According to EAM (force field), TiW₈ in I4/mmm has a volume of 16.0 Å³/atom.
According to HSE06, Rb₂KAt₃ in P3̄m1 has a lattice constant a of 5.319 Å, a lattice constant c of 13.05 Å, a density of 4.363 g/cm³, a mean distance to the nearest neighbour of 3.745 Å and a shortest distance between two atoms of 3.692 Å.
According to r²SCAN, the (110) facet of Ta₂MoMn in P4/mmm (11.0 Å film) has a work function of 4.63 eV.
According to r²SCAN, In₆P₂As₃Sb in P1 has a computed gap between filled and empty levels of 0.000 eV.
According to HSE06, the (110) facet of Pd₂Ag₂Al in I4/mmm (8.2 Å film) (remark: doubtful) has a density of states within about 0.2 eV of the Fermi level of 0.213 states/eV per atom.
According to rVV10, a 2D sheet of GeAs₂Te₄ in R3̄m (1 layer) has an ionization energy of 4.97 eV.
According to MACE-MPA-0 (machine-learned potential), the (100) facet of Pd₃Cu₇ in C2/m (19.3 Å film) has a surface energy of 1.54 J/m2.
At the r²SCAN level, Ni₃Pt₃Al₂ in Fmmm shows a volume of 13.0 Å³/atom.
According to r2SCAN+SOC, HgZnSSe in Pm (remark: doubtful: it includes the strain energy of another functional's geometry) has an energy of formation of -0.56 eV/atom.
According to PBEsol, the (100) surface of IrO2 in P42/mnm (9.0 Å film) has a mean distance to the nearest neighbour of 1.951 Å, a distance between the film's outermost nuclei of 8.695 Å and a shortest distance between two atoms of 1.939 Å.
According to HSE06, the (001) facet of Ru₂CuAl₃ in Pmma (12.6 Å film) has a work function of 4.79 eV.
According to HISS, Sn replacing P (next to 2 Al and 2 B) in Al₃BP₃As in Pmm2 (1 in 12) has a computed widest gap near the Fermi level of 0.745 eV, a computed gap between filled and empty levels of 0.745 eV, a net spin moment of the cell of 1 μB and a largest spin moment on one atom of 0.140 μB.
At the EAM (force field) level, the (100) surface of Pt8Ag in I4/mmm (10.1 Å film) shows a surface energy of 2.15 J/m2.
According to rMS-RPBEl, a 2D sheet of chromium selenide bromide in P3m1 (3 layers) has a computed band gap of 0.77 eV.
At the DSH+SOC level, Ca replacing Ba (10-fold site) in Ba₂CdS₃ in Pnma (1 in 16) shows a computed widest gap near the Fermi level of 3.753 eV and a computed gap between filled and empty levels of 3.753 eV.
At the SOGGA level, the (010) facet of LaY₅Bi₆ in C2/m (20.0 Å film) (remark: doubtful: it includes the strain energy of another functional's geometry) shows a surface energy of 1.09 J/m2.
At the HSE06 level, Sb replacing Cd (site 5 of 5) in Cd₅ZnSe₅Te in Pmm2 (1 in 10) (remark: doubtful: it includes the strain energy of another functional's geometry) shows a substitution energy of 3.13 eV.
According to r²SCAN, the (100) facet of B19 NbPt (4.6 Å film) has a work function of 4.62 eV.
According to PBEsol, Ag₂Ga₂Se₃Po in C2 has a computed gap between filled and empty levels of 0.000 eV.
At the HSE06 level, the (110) facet of LiTl in Pm3̄m (7.2 Å film) (remark: doubtful) shows a work function of 3.74 eV.
According to rev-vdW-DF2, the (100) facet of PtGaS in P2₁ (11.0 Å film) (remark: doubtful: it includes the strain energy of another functional's geometry) has a surface energy of 0.75 J/m2.
At the HSEsol level, the (100) facet of SrPdSi₃ in I4mm (4.3 Å film) shows a computed band gap of 0.00 eV.
According to PET-OMAD-S (machine-learned potential), the (101̄0) facet of YScPd in P6̄2m (12.2 Å film) has a surface energy of 1.17 J/m2.
When undoped SiO2 (phase not stated) is measured, the band gap is 9.0 eV (300 K). According to PBEsol, F substituting for O (site 2 of 4) in SiO2 in Pmma (1 in 24) (remark: doubtful: the cell's symmetry or starting geometry may have kept it from a lower structure) has a computed widest gap near the Fermi level of 2.885 eV and a computed gap between filled and empty levels of 1.105 eV.